DFT results

compound, space group, functional, density of states within about 0.4 eV of the Fermi energy [states/eV per atom]
GeNb4Se8, C2/m, vdW-DF2, 0.536